Ni4CuGa3 in Im-3m, (110) surface / the study of adsorption in HSE06+D4 (starting from r2SCAN's structures) / ΔE<sub>ads</sub> of H (HSE06-D4) -0.72 eV / CH<sub>3</sub> adsorption energy (HSE06+D4) 0.44 eV / E<sub>ads</sub>(H) − E<sub>ads</sub>(CH<sub>3</sub>) (HSE06+D4) -1.15 eV
VBa<sub>3</sub>Se<sub>5</sub> (100) in I4/mcm, slab: large / the study of adsorption in HSE06+D4 (starting from r2SCAN+D4's structures) / ΔE<sub>ads</sub> of H (HSE06-D4) -0.29 eV
Al<sub>2</sub>Ni<sub>3</sub>Sc (01-12) in P-3m1 / the study of adsorption in HSE06+D4 (starting from r2SCAN's structures) / ΔE<sub>ads</sub> of H (HSE06-D4) -1.09 eV / ΔE<sub>ads</sub> of N (HSE06-D4) -2.02 eV / ΔE_H* − ΔE_N* at the HSE06-D4 level 0.93 eV
CdMg<sub>2</sub>O<sub>3</sub> (10-12) in P-3m1 / the study of adsorption in HSE06+D4 (starting from r2SCAN's structures) (remark: at this coverage) / ΔE<sub>ads</sub> of H (HSE06-D4) 0.34 eV
Ga<sub>2</sub>Pd<sub>2</sub>La (001) in I4/mmm / the study of adsorption in HSE06+D4 (starting from r2SCAN's structures) / ΔE<sub>ads</sub> of H (HSE06-D4) -0.53 eV / CO adsorption energy (HSE06+D4) -1.66 eV / E<sub>ads</sub>(H) − E<sub>ads</sub>(CO) (HSE06+D4) 1.14 eV
AlNdCaO<sub>4</sub> (010) in Cmmm, slab: large / the study of adsorption in HSE06+D4 (starting from r2SCAN's structures) (remark: at this coverage) / ΔE<sub>ads</sub> of H (HSE06-D4) 1.03 eV
K5PS in P63/mmc, (10-10) surface / the study of adsorption in HSE06+D4 (starting from r2SCAN+rVV10's structures) (remark: at this coverage) / ΔE<sub>ads</sub> of H (HSE06-D4) -0.34 eV
SnPbPd (100) in Cmce / the study of adsorption in HSE06+D4 (starting from r2SCAN's structures) / ΔE<sub>ads</sub> of H (HSE06-D4) 0.31 eV / CO adsorption energy (HSE06+D4) -0.91 eV / E<sub>ads</sub>(H) − E<sub>ads</sub>(CO) (HSE06+D4) 1.22 eV